At the scalar-relativistic LDA level, an isolated pair of neutral He and Hg atoms (lowest electronic state found, relative to the separate atoms) (remark: not checked against measurements) shows an interaction energy (0.1 Å apart) of 9735.1 eV, an interaction energy (0.125 Å apart) of 6629.4 eV, an interaction energy (0.15 Å apart) of 4714.9 eV, an interaction energy (0.2 Å apart) of 2616.4 eV, an interaction energy (0.25 Å apart) of 1609.8 eV and an interaction energy (0.3 Å apart) of 1065.2 eV.

According to scalar-relativistic CCSD(T), a pair of neutral Be and Br atoms in vacuum (lowest electronic state found, relative to the separate atoms) (remark: not checked against measurements) has an interaction energy (1.4 Å apart) of 2.477 eV, an interaction energy (1.5 Å apart) of -0.025 eV and an interaction energy (1.6 Å apart) of -1.584 eV.

At the scalar-relativistic r²SCAN level, an isolated pair of neutral Zn and Ba atoms (lowest electronic state found, relative to the separate atoms) (remark: not checked against measurements) shows an interaction energy (0.3 Å apart) of 9905.0 eV, an interaction energy (0.35 Å apart) of 6682.1 eV, an interaction energy (0.4 Å apart) of 4674.3 eV, an interaction energy (0.45 Å apart) of 3279.3 eV, an interaction energy (0.5 Å apart) of 2355.2 eV and an interaction energy (0.6 Å apart) of 1311.8 eV.

At the scalar-relativistic LDA level, a pair of neutral He and Ne atoms in vacuum (lowest electronic state found, relative to the separate atoms) (remark: the same calculation in r2SCAN missed its lab check on noble gases' repulsion below 80 eV) shows an interaction energy (1.2 Å apart) of 4.062 eV, an interaction energy (1.3 Å apart) of 2.590 eV, an interaction energy (1.4 Å apart) of 1.629 eV, an interaction energy (1.5 Å apart) of 1.009 eV, an interaction energy (1.6 Å apart) of 0.612 eV and an interaction energy (1.8 Å apart) of 0.204 eV.

According to scalar-relativistic r²SCAN, a pair of neutral Br and Zr atoms in vacuum (lowest electronic state found, relative to the separate atoms) (remark: not checked against measurements; r2SCAN's free Zr atom has a configuration that isn't the lowest in CCSD(T)) has an interaction energy (1 Å apart) of 180.6 eV, an interaction energy (1.1 Å apart) of 120.7 eV, an interaction energy (1.2 Å apart) of 80.88 eV, an interaction energy (1.3 Å apart) of 53.73 eV, an interaction energy (1.4 Å apart) of 34.99 eV and an interaction energy (1.5 Å apart) of 22.11 eV.

According to scalar-relativistic r²SCAN, a pair of neutral O and F atoms in vacuum (lowest electronic state found, relative to the separate atoms) (remark: not checked against measurements) has an interaction energy (0.07 Å apart) of 9408.6 eV, an interaction energy (0.1 Å apart) of 5602.2 eV, an interaction energy (0.125 Å apart) of 3926.3 eV, an interaction energy (0.15 Å apart) of 2879.6 eV, an interaction energy (0.2 Å apart) of 1715.5 eV and an interaction energy (0.25 Å apart) of 1126.3 eV.

According to scalar-relativistic MP2, an isolated pair of neutral He and Co atoms (lowest electronic state found, relative to the separate atoms) (remark: not checked against measurements) has an interaction energy (0.05 Å apart) of 10721.0 eV, an interaction energy (0.07 Å apart) of 6758.2 eV, an interaction energy (0.1 Å apart) of 3983.0 eV, an interaction energy (0.125 Å apart) of 2800.3 eV, an interaction energy (0.15 Å apart) of 2066.4 eV and an interaction energy (0.2 Å apart) of 1217.8 eV.

At the scalar-relativistic r²SCAN level, a pair of neutral Nb and Ru atoms in vacuum (lowest electronic state found, relative to the separate atoms) (remark: not checked against measurements) shows an interaction energy (0.3 Å apart) of 10709.0 eV, an interaction energy (0.35 Å apart) of 7303.2 eV, an interaction energy (0.4 Å apart) of 5154.8 eV, an interaction energy (0.45 Å apart) of 3616.4 eV, an interaction energy (0.5 Å apart) of 2611.7 eV and an interaction energy (0.6 Å apart) of 1474.6 eV.

At the scalar-relativistic LDA level, a pair of neutral He and B atoms in vacuum (lowest electronic state found, relative to the separate atoms) (remark: not checked against measurements) shows an interaction energy (2 Å apart) of 0.084 eV, an interaction energy (2.2 Å apart) of 0.014 eV, an interaction energy (2.4 Å apart) of -0.015 eV and an interaction energy (2.6 Å apart) of -0.024 eV.

According to scalar-relativistic r²SCAN, a pair of neutral Tc and Hf atoms in vacuum (lowest electronic state found, relative to the separate atoms) (remark: not checked against measurements; r2SCAN's free Tc atom has a configuration that isn't the lowest in CCSD(T); lacks spin-orbit coupling, which matters here) has an interaction energy (1.1 Å apart) of 122.1 eV, an interaction energy (1.2 Å apart) of 71.57 eV, an interaction energy (1.3 Å apart) of 40.78 eV, an interaction energy (1.4 Å apart) of 21.88 eV, an interaction energy (1.5 Å apart) of 10.39 eV and an interaction energy (1.6 Å apart) of 3.623 eV.

According to scalar-relativistic ωB97M-V, a pair of neutral Ne and Rb atoms in vacuum (lowest electronic state found, relative to the separate atoms) (remark: not checked against measurements) has an interaction energy (0.2 Å apart) of 7141.3 eV, an interaction energy (0.25 Å apart) of 4510.9 eV, an interaction energy (0.3 Å apart) of 2963.2 eV, an interaction energy (0.35 Å apart) of 2018.7 eV, an interaction energy (0.4 Å apart) of 1425.5 eV and an interaction energy (0.45 Å apart) of 1041.2 eV.

At the scalar-relativistic MP2 level, an isolated pair of neutral V and Sb atoms (lowest electronic state found, relative to the separate atoms) (remark: not checked against measurements) shows an interaction energy (0.6 Å apart) of 1062.3 eV, an interaction energy (0.7 Å apart) of 613.3 eV, an interaction energy (0.8 Å apart) of 379.3 eV, an interaction energy (0.9 Å apart) of 247.3 eV, an interaction energy (1 Å apart) of 165.1 eV and an interaction energy (1.1 Å apart) of 109.9 eV.